First-principles data

Compound; Space group; Case; Functional; Remark; Result
product complex of the gas-phase protolysis MoCp2Cl2 + HI → MoCp2ClI + HCl; -; spin singlet; ωB97M-V//ωB97X-D3(BJ); not checked against measurements; enthalpy at 298 K relative to the separated reactants -57.3 kJ/mol
scission of Ti(CH3)Cl3* into TiCl3* and CH3* on Si-terminated TiSi2 (111) in the C54 structure, precovered with 5.9 I atoms per nm²; -; 1.36 nm² surface supercell; optB88-vdW//rev-vdW-DF2; "the same calculation in rev-vdW-DF2 missed its lab check on clean surfaces' barriers; an adsorbed state may be short-lived; the layer has a lower arrangement that the search missed; only an estimate, as no saddle converged"; activation barrier from the adsorbed reactant 0.51 eV
substrate-free 1L 2H-MoTe2 with one B adatom; -; -; rev-vdW-DF2; "the same atoms are lower as another defect; not checked against measurements"; formation energy when neutral (from α-B) 3.43 eV
hydroxylated tetragonal SrTiO3(001) surface with SrO termination in reconstructed form, carrying OH that bridge two Sr and lattice OH, after 6.6 OH per nm² were exchanged for F; -; removal of one surface atom as TiF4(g), surface unit cell of 1.21 nm²; rev-vdW-DF2//r2SCAN+rVV10; "not checked against measurements; an upper bound"; removal energy (at the easiest site found, with any ligands taken from the surface) 7.95 eV
m-zirconia; -; nearest-neighbor O_i–Ti_Zr pair, charge -1, spin 1/2, about C1 symmetry, nucleus: O with 3 Zr at 2.06 to 2.12 Å, 4.46 Å from the atom with the most spin; r2SCAN on HSE06 geometries; this charge is never the stable one; "quadrupole coupling eQVzz/h of ¹⁷O -0.65 MHz; net spin on the atom (in its Voronoi cell) 0.023 electrons"
amorphous phase of In-Ga-Zn-O with 1:4:1 cation stoichiometry; -; "O atom (bonded to 3 Ga and 1 Zn; 2.68 Å from the defect) at an O vacancy (charge +2; the missing O was bonded to 1 In, 1 Ga and 1 Zn; nearest metals Zn at 2.2 Å, In at 2.4 Å, Ga at 2.7 Å, Ga at 3.2 Å and Ga at 3.8 Å)"; r²SCAN; "not checked against measurements; a learned potential made the glass; without the cell's charged background, about 0.2 eV higher per unit of positive charge; with the core hole its sign may differ"; "initial-state O 1s binding-energy shift (relative to its element's mean in the defect-free film) 0.72 eV; initial-state O 1s binding-energy shift (relative to the same atom without the defect) 0.48 eV"
wet-chemical oxidation of the Ge-Ge bond in the germanium model cluster Ge(GeH3)2(OH)-GeH3 by aqueous H2O2 containing HF; -; +3 explicit H2O, [preassociated etchant] = 1 M, stepwise oxidation; PBE0-D3(BJ)/SMD//B3LYP-D4; "this method missed its lab check; no saddle was found, so a constrained structure stands in for it"; Gibbs energy of the first transition state relative to the separated reactants (Ge-O forms and H transfer, 25 °C) 51.8 kJ/mol
Mo(NH3)P(PF3)3* → Mo(NH3)(PF3)3* + P* on the Mo/N-terminated β-Mo2N(001) surface; -; -; rev-vdW-DF2; this method puts whole depositions too far uphill; reaction energy (each species adsorbed separately) -0.47 eV
HZO (HfZrO4); Cmmm; point defect Sc_Zr; DD-RSH-CAM; this method missed its lab check on levels; emission width at 300 K (electron capture at charge 0) 0.78 eV
zircon (ZrSiO4); -; nearest-neighbor La_Zr–F_O pair, charge +1, spin 1/2, about C1 symmetry, nucleus: Zr with 8 O at 2.05 to 2.31 Å, 2.11 Å from the atom with the most spin; DD-PBE0 on HSE06 geometries; the defect's images may have set the spin's place; "quadrupole coupling eQVzz/h of ⁹¹Zr -25.6 MHz; net spin on the atom (in its Voronoi cell) -0.014 electrons"
gaseous W(SiH3O)(SiH3)F4; -; -; ωB97X-D3(BJ); -; dipole moment 4.01 D
reaction Ru(C6H6)(chd)* → Ru(cyclo[CCHCHCHCHCH])(chd)* + H* on Ru(10-15) precovered with 5.9 O per nm²; -; 1.69 nm² cell, chd: 1,3-cyclohexadiene; harmonic transition-state theory on optB88-vdW//rev-vdW-DF2; "the same calculation in rev-vdW-DF2 missed its lab check on clean surfaces' barriers; the layer rearranges into a higher form than its reference, and a lower one may exist; the search may have missed a lower arrangement of the layer; may be too fast, as any rise to the separated fragments isn't counted"; log10 of the reaction probability per collision from the gas (300 °C, if the layer doesn't block it) 0.0
gaseous VCp(OH)⁺; -; triplet, cation of: (cyclopentadienyl)(hydroxo)vanadium; ωB97X-D3(BJ); -; zero-point energy 2.660 eV
zinc blende gallium phosphide; F-43m; nearest-neighbor Zn_Ga–Cd_Ga pair, charge -1, spin 1/2, about Cs symmetry, nucleus: P with 4 Ga at 2.35 to 2.37 Å, 3.73 Å from the atom with the most spin, mean of 2 alike; HSE06; -; "net spin on the atom (in its Voronoi cell) 0.027 electrons; net s spin on the atom (in its PAW sphere) 0.001 electrons; net p spin on the atom (in its PAW sphere) 0.018 electrons"
pristine amorphous InGaZnO4; -; band of the antisymmetric deformation of CH3 bonded to Ga (2 modes per cell) at the reacting site after the step AlMe2* → AlMe* + Me* (earlier: AlMe3 monomer dissociates at its bond to Me), 1.2 nm² supercell; rev-vdW-DF2; "such values missed their lab check in r2SCAN+rVV10; one small patch, and a learned potential made the glass; the product may have lower forms"; harmonic wavenumber (intensity-weighted mean) 1400 cm-1
SiO2 (amorphous, Si:OH = 6:1, model formula Si36O75H6); -; one NO molecule, lowest-energy interstitial site of one cell, centre 3 Å from the nearest pristine host atom, shortest contact with the host N···O 3.00 Å, static configuration; r2SCAN+rVV10; "the glass is a bond-switching model; the search can miss sites where the gas takes an electron or reacts"; "Bader charge of the molecule -0.01 e; share of the free molecule's spin that stays on it 0.97; bond length in the molecule 1.164 Å; largest displacement of an atom of the glass 0.97 Å; strain energy of the glass 0.02 eV"
Si dangling bond back-bonded to two Si and one O near the HfSiO4/Si(001) interface; -; 0.7 Å into the Si from interface 1, the upper (001) face of Si against HfSiO4, total charge 0, reaction: Si• + H2O → Si-OH + H; LC-ωPBE + transition-state theory with a kT/h prefactor; "one path at one site in one model; the released atom ends up bonded, not free; more than one step, with one saddle converged; not checked against measurements"; "log10 of the zero-point-corrected reverse rate per second (at 125 °C) -2.8; log10 of the zero-point-corrected reverse rate per second (at 400 °C) 3.8"
non-crystalline In-Zn oxide of metal composition In:Zn = 1:2; -; "O atom (bonded to 1 In and 3 Zn; 2.58 Å from the defect) at interstitial H (charge -1; as H on metal; nearest metals Zn at 1.7 Å, Zn at 2.0 Å, In at 2.0 Å, In at 2.8 Å and Zn at 3.3 Å)"; r²SCAN; "such values missed their lab check; a learned potential made the glass; it may ionize in a larger cell; usually not the lowest form at this charge; the sign means little, as η is near 1"; "quadrupole coupling C_Q of ¹⁷O -2.87 MHz; field-gradient asymmetry η 0.96"
vacant O site near the boundary between non-crystalline HfO2 and non-crystalline SiO2 (model 2); -; 1.0 Å into the amorphous HfO2 from interface 1, total charge 0, reaction: the O vacancy + H2 → 2 H on its cations; RPBE; "one path at one site in one model; the H2 is bound to the site; not checked against measurements"; "energy of the transition state relative to the neutral site alone and H2 in the gas 0.96 eV; energy of the final state relative to the neutral site alone and H2 in the gas -0.22 eV"
O diffusion away from the bulk at the Sc-terminated ScSi(010) surface; -; c < a < b setting, O coverage 1.7 nm⁻², lowest-energy subsurface site (depth ≤ 2.15 Å) → lowest-energy surface site; rev-vdW-DF2 + harmonic transition-state theory; "not checked against measurements; run without spin, though it may be magnetic"; "log10 of the rate constant in s⁻¹ (200 °C) -1.2; log10 of the rate constant in s⁻¹ (300 °C) 1.2; log10 of the rate constant in s⁻¹ (400 °C) 3.0"
Si-doped monoclinic Hf0.25Zr0.75O2 (P21/c) with 3.12% of cation sites substituted; -; relaxed lattice parameters and positions (zero stress), one Zr24Hf7SiO64 SQS, no configurational averaging; r2SCAN+rVV10; -; "monoclinic angle 99.7 degrees; volume per cation site 34.96 Å³"
clean surface of Al2O3 in the amorphous phase; -; C atom (bonded to O and 2 C) of intact adsorbed acetylacetone (enol), 0.90 nm⁻² coverage; r2SCAN on r2SCAN+rVV10 geometries; "one small patch, and a learned potential made the glass; at best metastable, as a reacted form is lower"; "Bader charge of C (ground state) 0.58 e; Bader charge of C (with the core hole, counting its charge) -0.52 e; adsorbate's gain of Bader electrons with the core hole (which overstates the charge transfer) 0.13"
metathesis reaction SiHCl(CH3)2 + BH3 → SiH2ClCH3 + BH2CH3 in the gas phase; -; -; CCSD(T)//ωB97X-D3(BJ); not checked against measurements; activation enthalpy at 298 K (from separated reactants, singlet path) 59.8 kJ/mol
protolytic cleavage of a ligand from RuF5 by CH3CH(CH3)OH yielding Ru(CH3CH(CH3)O)F4 and HF in the gas phase; -; -; ωB97X-D3(BJ); -; "reaction entropy at 298 K and 1 bar -26.6 J/(mol K); zero-point contribution to the reaction enthalpy -6.7 kJ/mol"